Computed values

Task: estimate the DFT-HSE06 result for the Li_Ag defect in silver selenate (Fddd) (substituted fraction x = 1/8).
Answer: calculated largest eigenvalue gap in the neighborhood of the Fermi level 2.291 eV and calculated gap between the highest occupied and lowest unoccupied levels 2.291 eV